First-principles data

When CoPt2Cu [R3m, No. 160] is calculated with PET-OMat-S (machine-learned potential), the compression modulus is 199 GPa.